Sc₄Ge₂N in No. 139 by WC → density of states within about 0.2 eV of the Fermi energy 0.855 states/eV per atom
W₅Mo in No. 123 by DFT-LDA → density of states within about 0.2 eV of the Fermi energy 0.513 states/eV per atom